DFT results

Formula & Space group & Case & Theory & Result \\
\hline
indium monoselenide (InSe) & - & sheet & LDA & lowest optical-branch frequency at the BZ center (negative for an imaginary mode) 36.76 cm^-1 \\
LiTaNCl & P-6m2 & - & revPBE & computed band gap 0.0 eV \\
NbWSe4 & P-6m2 & - & r2SCAN & density of states within about 0.2 eV of the Fermi energy 0.439 states/eV per atom \\
ordered In0.75Ga0.25P0.75As0.25 & Pmm2 & +2.4% (001) biaxial strain & PW91 & average volume per atom 26 Å3/atom \\
γ-CuTi-type ZrAg & - & - & PBEsol & formation enthalpy -0.2 eV per atom \\
ordered GaP0.25As0.5Sb0.25 & Cm & - & PBE & average volume per atom 25 Å3/atom \\
ordered Hg0.5Zn0.5Se & P3m1 & - & PBEsol & lowest optical-branch frequency at the BZ center (negative for an imaginary mode) 28.65 cm^-1 \\
zinc-blende GaAs & F-43m & +1% biaxial strain in the (110) plane & PBEsol & lowest optical-branch frequency at the BZ center (negative for an imaginary mode) 255.9 cm^-1 \\